Computed values

With DD-RSH-CAM, we obtain for interstitial chromium (Cr$_{i}$) in ζ-niobium pentoxide (remark: a lower state may be missing; less sure for a partly filled d or f shell; a charge may not be stable; this method missed its lab check) an ε(2+/3+) − E$_{v}$ of 4.21 eV, an E$_{c}$ − ε(2+/3+) of 0.61 eV, an ε(+/2+) − E$_{v}$ of 4.28 eV and an E$_{c}$ − ε(+/2+) of 0.53 eV.
With G₀W₀@r2SCAN + r2SCAN+rVV10 relaxation energies, we obtain for arsenic-site iridium (Ir$_{As}$) in α-arsenic triselenide (Wyckoff position 4e, coordinated by 3 Se at 2.43 Å on average) (remark: a lower state may be missing; spin-orbit coupling matters here, and is left out; less sure for a partly filled d or f shell; not converged with the cell's size; not checked against measurements) an ε(2-/0) − E$_{v}$ of 1.51 eV.
Calculations on interstitial Ru in 4H-SiC (P63mc) (net spin 1 μB at charge +1 and 0 μB at charge 0, in a metastable form at charge +1) with HISS (remark: one charge is never the lowest (negative U); this method missed its lab check) yield an ε(0/+) − E$_{v}$ of 1.87 eV and a donor ionization energy (0/+) of 1.81 eV.
With DD-RSH-CAM, we obtain for La on Hf's site in HfO2 (P42/nmc) (remark: less sure for a partly filled d or f shell; set by a bond between the host's own atoms, which hardly bind the guest; this method missed its lab check) an ε(-/+) − E$_{v}$ of 2.11 eV and an E$_{c}$ − ε(-/+) of 5.23 eV.
Calculations on the vacancy-nitrogen pair (V$_{Ga}$–N$_{P}$) in gallium phosphide (lowest-energy structure taken separately for each charge) with hybrid DFT (HSE06) (remark: not checked against measurements) yield an ε(2-/-) − E$_{v}$ of 0.77 eV, a pressure dependence of the (-1/-2) level above E$_{V}$, d(E$_{T}$ − E$_{V}$)/dP of -6 meV/GPa and a d(E$_{C}$ − E$_{T}$)/dp, -1/-2 level of -13 meV/GPa.
With DFT (r2SCAN), we obtain for interstitial Ti in a-SiCN:H with 39 at.% H (averaged over cells with only the lowest-energy site of each counted) (remark: not checked against measurements; the glass is a bond-switching model; inside a band) an ε(2+/3+) − E$_{v}$ of -0.47 eV.
Calculations on the zinc-zinc pair (Zn$_{Ga}$–Zn$_{Ga}$) in gallium nitride (lowest-energy structure taken separately for each charge) with DFT (r2SCAN) (remark: the pair may not be bound; its two charges lie on unlike sites or axes; not checked against measurements) yield an ε(2-/-) − E$_{v}$ of 0.91 eV, a pressure dependence of the (-1/-2) level above E$_{V}$, d(E$_{T}$ − E$_{V}$)/dP of 8 meV/GPa and a d(E$_{C}$ − E$_{T}$)/dp, -1/-2 level of 28 meV/GPa.
With r2SCAN with HSE06 band edges, we obtain for aluminum-site palladium (Pd$_{Al}$) in Ga$_{3}$AlP$_{4}$ (No. 215) (alloy with an ordered atomic arrangement) (remark: less sure for a partly filled d or f shell) an ε(0/+) − E$_{v}$ of 0.53 eV, a donor ionization energy (0/+) of 1.76 eV, an acceptor ionization energy (-/0) of 0.95 eV, an E$_{c}$ − ε(-/0) of 1.34 eV, an ε(2-/-) − E$_{v}$ of 1.67 eV and an E$_{c}$ − ε(2-/-) of 0.62 eV.
Calculations on the sulfur-sulfur pair (S$_{N}$–S$_{N}$) in aluminum nitride (lowest-energy structure taken separately for each charge) with DFT (r2SCAN) (remark: the pair may not be bound; its two charges lie on unlike sites or axes; not checked against measurements) yield an ε(0/+) − E$_{v}$ of 4.55 eV, a pressure dependence of the (+1/0) level above E$_{V}$, d(E$_{T}$ − E$_{V}$)/dP of 10 meV/GPa and a d(E$_{C}$ − E$_{T}$)/dp, +1/0 level of 32 meV/GPa.
Calculations on interstitial silver (Ag$_{i}$) in orthorhombic antimony selenide (No. 62) with hybrid DFT (HSE06) (remark: a lower state may be missing; less sure for a partly filled d or f shell; this method missed its lab check) yield an ε(-/+) − E$_{v}$ of 1.20 eV and an E$_{c}$ − ε(-/+) of 0.24 eV.
With PBEsol on r2SCAN geometries, we obtain for an extra Rh atom in amorphous GeS2 (mean over cells' lowest sites) (remark: not checked against measurements; a learned potential made the glass; the guest binds to a flaw of the glass in some cells) an ε(-/+) − E$_{v}$ of 0.51 eV.
Calculations on interstitial nickel (Ni$_{i}$) in α-alumina (No. 167) (total magnetic moment 0 μB for q = 0 and 1 μB for q = -1) with DD-r2SCAN (remark: one charge is never the lowest (negative U)) yield an acceptor ionization energy (-/0) of 9.26 eV and an E$_{c}$ − ε(-/0) of 0.88 eV.
With DFT (r2SCAN), we obtain for the vacancy-germanium pair (V$_{O}$–Ge$_{Si}$) in alpha-quartz silica (No. 154) (total magnetic moment 0 μB for q = 0 and 1 μB for q = -1) (remark: the same atoms are lower as another defect; this method missed its lab check) an acceptor ionization energy (-/0) of 5.91 eV and an E$_{c}$ − ε(-/0) of 0.70 eV.
With HISS, we obtain for zirconium-site gallium (Ga$_{Zr}$) in monoclinic zirconia (N↑ − N↓ equivalent to 2 μB at q = +1 and 1 μB at q = 0, higher-lying local minimum at q = 0) (remark: the same atoms are lower as another defect; the host itself traps this carrier about as well; this method missed its lab check) an ε(0/+) − E$_{v}$ of 1.17 eV and a donor ionization energy (0/+) of 4.96 eV.
Calculations on strontium-site gold (Au$_{Sr}$) in cubic strontium titanate (No. 221) with hybrid DFT (HSE06) (remark: spin-orbit coupling matters here, and is left out; less sure for a partly filled d or f shell; the host's gap is unsure) yield an ε(-/+) − E$_{v}$ of 1.77 eV and an E$_{c}$ − ε(-/+) of 1.56 eV.
Calculations on Sb on Si's site next to interstitial Si in diamond cubic Si (Fd-3m) (net spin 0 μB at charge +1 and 1 μB at charge 0, in a metastable form at charge +1 and 0) with DD-r2SCAN yield an ε(0/+) − E$_{v}$ of 0.84 eV and a donor ionization energy (0/+) of 0.30 eV.
With r2SCAN with HSE06 band edges + a polaron self-interaction correction, we obtain for niobium-site palladium (Pd$_{Nb}$) in ferroelectric lithium niobate (No. 161) (remark: less sure for a partly filled d or f shell; a charge may not be stable; the host's gap is unsure) an acceptor ionization energy (-/0) of 1.54 eV and an E$_{c}$ − ε(-/0) of 3.49 eV.
With r2SCAN with HSE06 band edges, we obtain for hafnium-site beryllium (Be$_{Hf}$) in HZO (No. 2) (alloy with an ordered atomic arrangement) (remark: the host's gap may be too narrow; the carriers probably lie mostly on the host's atoms) an ε(+/2+) − E$_{v}$ of 1.00 eV and an E$_{c}$ − ε(+/2+) of 4.37 eV.
Calculations on arsenic-site chlorine (Cl$_{As}$) in Al$_{4}$Sb$_{3}$As (No. 215) (alloy with an ordered atomic arrangement) with DD-RSH-CAM (remark: spin-orbit coupling matters here, and is left out) yield an ε(0/2+) − E$_{v}$ of 0.84 eV and an E$_{c}$ − ε(0/2+) of 0.63 eV.
Calculations on the vacancy-fluorine pair (V$_{Ga}$–F$_{O}$) in β-gallium oxide (CN(Ga site) = 4 O at 1.84 Å on average, CN(O site) = 3 Ga at 1.91 Å on average, total moment 2 μ_B in the 0 charge state and 1 μ_B in the -1 charge state) with DD-r2SCAN yield an acceptor ionization energy (-/0) of 1.91 eV and an E$_{c}$ − ε(-/0) of 3.64 eV.
With r2SCAN with HSE06 band edges, we obtain for aluminum-site gold (Au$_{Al}$) in ScAl$_{7}$N$_{8}$ (No. 8) (ordered alloy, Wyckoff position 2a, coordinated by 4 N at an average distance of 1.91 Å) (remark: spin-orbit coupling matters here, and is left out; less sure for a partly filled d or f shell; the carriers may be the host's own; a charge may not be stable; the host's gap may be too narrow) an ε(+/2+) − E$_{v}$ of 0.52 eV and an E$_{c}$ − ε(+/2+) of 4.82 eV.
With G₀W₀@r2SCAN + r2SCAN relaxation energies, we obtain for interstitial gold (Au$_{i}$) in orthorhombic strontium bismuth tantalate (No. 36) (remark: a lower state may be missing; spin-orbit coupling matters here, and is left out; less sure for a partly filled d or f shell; the host's gap is unsure; not converged with the cell's size; not checked against measurements) an ε(+/3+) − E$_{v}$ of 1.59 eV.
With hybrid DFT (HSE06), we obtain for interstitial Mn in alpha-SnO (P4/nmm) (remark: an unsure finite-size correction; a lower state may be missing; a less sure level; less sure for a partly filled d or f shell; a charge may not be stable; this method missed its lab check) an ε(+/2+) − E$_{v}$ of 0.01 eV, an E$_{c}$ − ε(+/2+) of 0.33 eV, an ε(0/+) − E$_{v}$ of 0.17 eV and a donor ionization energy (0/+) of 0.16 eV.